First-principles data

1. wurtzite GaN, N vacancy complexed with Sc replacing Ga, charge -1, spin 1, about Cs symmetry, nucleus: N with 4 Ga at 1.94 to 1.99 Å, 4.33 Å from the atom with the most spin, mean of 2 alike: HSE06 hybrid DFT (remark: the ground state is unsure) ¹⁴N isotropic hyperfine coupling constant 7.62 MHz, ¹⁴N dipolar HFCC A_dip (A∥ = A_iso + 2A_dip) 0.87 MHz, ¹⁴N nuclear quadrupole coupling constant 0.18 MHz, η_EFG 0.72, spin-up minus spin-down electron count in the atom's Voronoi cell 0.035 electrons, l = 0 projected spin population in the atom's PAW sphere 0.005 electrons